First-principles data

amorphous In-Ga-Zn oxide (In:Ga:Zn = 3:2:1), 12 Zn atoms, defect-free, quenched sample 3 by r2SCAN (remark: not checked against measurements; a learned potential made the glass) => site-averaged Zn 1s binding energy shift ΔE_B neglecting final-state effects for the 9 atoms with a first coordination shell of 4 O, relative to the overall Zn average 0.05 eV, site-averaged Zn 1s binding energy shift ΔE_B neglecting final-state effects for the 3 atoms with a first coordination shell of 5 O, relative to the overall Zn average -0.14 eV